Calculations on Cu(111) on MgTiO3(0001) (ilmenite structure) with r2SCAN+rVV10 with HSE06 band edges yield a Schottky barrier height for electrons of 2.40 eV.

Calculations on TaMoN(001) [P4/nmm] deposited on TiS2(0001) [P-3m1] with r2SCAN+rVV10 with HSE06 band edges (remark: this method failed a lab check: a barrier's change between two metals on one substrate) yield a Schottky barrier height for electrons of 0.24 eV and a Schottky barrier height for holes of 0.38 eV.

With r2SCAN+rVV10 with HSE06 band edges, we obtain for I4/mcm CuAl2(110) on P-3m1 SrZn2As2(0001) (remark: this method failed a lab check: a barrier's change between two metals on one substrate) a Schottky barrier height for electrons of 0.76 eV and a Schottky barrier height for holes of 0.33 eV.

With r2SCAN with HSE06 band edges, we obtain for the interface between Ho and SiGe(110) (remark: 4f levels left out) a Schottky barrier height for electrons of 0.56 eV and a Schottky barrier height for holes of 0.48 eV.